In experiments on Fe2B (I4/mcm), the band gap is 0 eV (a metal, no gap). According to HSE06, Fe<sub>2</sub>B in I4/mcm has a calculated band gap of 0.00 eV.
At the r²SCAN level, the (100) surface of BaIr2Sn2 in P4/nmm (6.8 Å film) shows a surface energy of 0.90 J/m2.
At the r²SCAN level, the (100) face of CoGdSi<sub>3</sub> in I4mm (6.0 Å film) shows a density of states within about 0.2 eV of the Fermi level of 0.429 states/eV per atom, a spin polarisation near the Fermi level of -3.30 % and a largest spin moment on one atom of 7.094 μB.
According to r²SCAN, KNaMg2P2 in P4mm has a lattice constant a of 4.383 Å and a lattice constant c of 7.275 Å.
According to HSE06, Y4N2STeSe in Cm (remark: doubtful) has a mean electron mass of 0.66 m_e.
At the r²SCAN level, a neutral Ta vacancy (8-fold site) in Ta4Ru5Zn in P4/mmm (40-atom cell) shows a mean outward shift of the defect site's first shell of neighbours of -0.022 Å and a largest shift of a host atom of 0.087 Å.
At the r2SCAN-L level, Sb<sub>Sn</sub> (4-fold site) in Sn<sub>3</sub>GaAg<sub>4</sub>Sr<sub>2</sub> in C222 (1 in 9) shows a density of states within about 0.4 eV of the Fermi level of 0.446 states/eV per atom.
At the r2SCAN+rVV10 level, NiRh<sub>3</sub>B<sub>2</sub> in C2/m shows an energy of formation of -0.29 eV/atom.